crystal; symmetry; system; method; remark; result
Pt₂Ni₃Sn₄; P3m1; -; r²SCAN; -; "density of states within about 0.2 eV of the Fermi energy 0.436 states/eV per atom; arithmetic mean of the Voigt and Reuss shear moduli 56.83 GPa; polycrystalline Young's modulus (Hill) 150.2 GPa; elastic stiffness constant C11 211.1 GPa; elastic stiffness constant C12 121.8 GPa; elastic stiffness constant C13 83.63 GPa"
FeCoNi₂; Imm2; -; GGA-PBEsol; -; "density of states within about 0.2 eV of the Fermi energy 0.976 states/eV per atom; mean magnitude of the group velocity on the Fermi surface 2.896 10⁵ m/s; spin polarization near the Fermi level -66.66 %; maximum site-projected spin moment 2.499 Bohr magnetons"
cubic perovskite BaNbO₃; Pm3̄m; at 6 gigapascals; vdW-DF3-opt2; -; density of states within about 0.2 eV of the Fermi energy 0.244 states/eV per atom
HgS; Pm3̄m; -; rSCAN; -; "density of states within about 0.2 eV of the Fermi energy 0.927 states/eV per atom; mean magnitude of the group velocity on the Fermi surface 4.024 10⁵ m/s"
Ag₄Hg₅Al; P4/mmm; using the Ag₄Zn₅Al cell parameters; GGA-PBEsol; doubtful; density of states within about 0.2 eV of the Fermi energy 0.253 states/eV per atom
RhNiPd₄; Amm2; -; BLYP; -; "density of states within about 0.2 eV of the Fermi energy 1.710 states/eV per atom; spin polarization near the Fermi level -53.84 %; maximum site-projected spin moment 0.989 Bohr magnetons"
Co₃FePdNi₃; P4mm; -; SCAN+rVV10; -; "density of states within about 0.2 eV of the Fermi energy 0.760 states/eV per atom; spin polarization near the Fermi level -63.94 %; maximum site-projected spin moment 2.956 Bohr magnetons"
Ba₂RuFeO₆; Fm3̄m; -; GGA-PBEsol; -; "density of states within about 0.2 eV of the Fermi energy 0.840 states/eV per atom; spin polarization near the Fermi level 29.66 %; maximum site-projected spin moment 3.730 Bohr magnetons"
Nb₄W₂Mo₃; P3̄m1; (0001)-plane biaxial strain: +1%, cell clamped out of plane; GGA-PBEsol; doubtful; density of states within about 0.2 eV of the Fermi energy 0.571 states/eV per atom
IrGa₂Al₆; P6̄2m; -; SCAN; -; density of states within about 0.2 eV of the Fermi energy 0.293 states/eV per atom
GeWS₂Se₂; P3̄m1; -; r2SCAN+rVV10; -; density of states within about 0.2 eV of the Fermi energy 0.209 states/eV per atom
Pb₂FeWO₆; Fm3̄m; -; r²SCAN; -; "density of states within about 0.2 eV of the Fermi energy 0.212 states/eV per atom; spin polarization near the Fermi level -100 %; maximum site-projected spin moment 3.857 Bohr magnetons"
ordered Sn₀.₆Ge₀.₁Si₀.₃; R3m; -; GGA-PBEsol; doubtful: the k-mesh, or the interpolation on it, may be too coarse; density of states within about 0.2 eV of the Fermi energy 0.135 states/eV per atom
Mn₄Fe₂PbGa; P4̄m2; -; GGA-PBEsol; "not the ground state; doubtful: the cells may be in different spin or electronic states, so their differences needn't come from the stated change"; "density of states within about 0.2 eV of the Fermi energy 1.168 states/eV per atom; spin polarization near the Fermi level 0.06 %; maximum site-projected spin moment 2.234 Bohr magnetons"
Ge₃Si₂C; Cm; biaxially strained by -2% in the (001) plane; r²SCAN; -; "density of states within about 0.2 eV of the Fermi energy 0.079 states/eV per atom; strain energy per atom 10.34 meV atom⁻¹; average in-plane stress (tensile positive) -4.665 GPa"
TiNi₂Pt; P4/mmm; biaxially strained by +3% in the (001) plane; DFT-LDA; doubtful: the average over energy may be far from the value at the Fermi level itself, and can even change the other way; density of states within about 0.2 eV of the Fermi energy 0.648 states/eV per atom
TiRu₂MoN₄; P3̄m1; at 9 gigapascals; BLYP; -; density of states within about 0.2 eV of the Fermi energy 0.793 states/eV per atom
Ba2Pt; R-3m; -; HSE; -; "density of states within about 0.2 eV of the Fermi energy 0.389 states/eV per atom; mean magnitude of the group velocity on the Fermi surface 4.956 10⁵ m/s"
NbPt₂SSe₅; P3m1; -; r2SCAN-L; -; density of states within about 0.2 eV of the Fermi energy 0.290 states/eV per atom
cubic perovskite SrNbO₃; Pm3̄m; at 10 gigapascals; LAK; -; density of states within about 0.2 eV of the Fermi energy 0.230 states/eV per atom
Fe₅WSi₄; P4/mmm; -; r²SCAN; -; "density of states within about 0.2 eV of the Fermi energy 0.253 states/eV per atom; arithmetic mean of the Voigt and Reuss shear moduli 158.3 GPa; polycrystalline Young's modulus (Hill) 401.5 GPa; elastic stiffness constant C11 541.9 GPa; elastic stiffness constant C12 151.8 GPa; elastic stiffness constant C13 176.0 GPa"
ReCl6; P-31m; -; r²SCAN; -; "density of states within about 0.2 eV of the Fermi energy 0.491 states/eV per atom; spin polarization near the Fermi level 99.76 %; maximum site-projected spin moment 0.933 Bohr magnetons"
AgZn₅; Cmmm; -; r²SCAN; -; "density of states within about 0.2 eV of the Fermi energy 0.274 states/eV per atom; total energy with respect to the P6̄2m structure 47.53 meV atom⁻¹"
SiS₂; P6₃/mmc; -; rev-vdW-DF2; -; "density of states within about 0.2 eV of the Fermi energy 0.149 states/eV per atom; total energy with respect to the I4/mcm structure 484.7 meV atom⁻¹"
Re₂Ir₃Zn; P4/mmm; -; DFT-LDA; -; density of states within about 0.2 eV of the Fermi energy 0.663 states/eV per atom
Pb₂SnHg₂Te₅; R3m; -; N12; -; density of states within about 0.2 eV of the Fermi energy 0.244 states/eV per atom
MnV₂B₄; Immm; -; r2SCAN+rVV10; -; "density of states within about 0.2 eV of the Fermi energy 0.366 states/eV per atom; spin polarization near the Fermi level 1.44 %; maximum site-projected spin moment 2.436 Bohr magnetons"
Ni₂AuAl₄; R3̄m; using the Ni₂CuAl₄ cell parameters; SOGGA; -; density of states within about 0.2 eV of the Fermi energy 0.452 states/eV per atom
In₄BiS₃; I4/mmm; at 6 gigapascals; r²SCAN; -; density of states within about 0.2 eV of the Fermi energy 0.329 states/eV per atom
HfZrTaO₆; I4mm; -; DFT-LDA; -; density of states within about 0.2 eV of the Fermi energy 0.535 states/eV per atom
VMnFeGa; F4̄3m; uniaxial strain ε = +3.6% along [111]; rVV10; -; "density of states within about 0.2 eV of the Fermi energy 0.715 states/eV per atom; mean magnitude of the group velocity on the Fermi surface 1.808 10⁵ m/s; spin polarization near the Fermi level -86.13 %; maximum site-projected spin moment 0.887 Bohr magnetons; MAE (positive for easy axis) 0.007 meV atom⁻¹; E_MCA/V (easy axis positive) 0.088 MJ/m³"
NiPtCuAl₃; Pmm2; -; WC; -; density of states within about 0.2 eV of the Fermi energy 0.433 states/eV per atom